## VZr2Se6 in P-31m
r²SCAN+D3(BJ) results
net magnetic moment μ: 0.13 μ_B/atom

## AlIn3P2As2 in Amm2, uniaxial [001] strain of +0.5%
PET-OMAD-S (machine-learned potential) results
atomic volume: 25.4 Å3/atom

## SnZn4Sb in P4/mmm
vdW-DF2 results
enthalpy of formation: 0.05 eV/atom

## CaY2InS in P4/mmm
HSE results
DOS near E_F (about ±0.2 eV): 0.395 states/eV per atom
shear modulus (VRH average): 38.05 GPa
Young's modulus (Voigt–Reuss–Hill average): 93.66 GPa
elastic tensor component C11: 158.4 GPa
elastic tensor component C12: 17.66 GPa
elastic tensor component C13: 11.48 GPa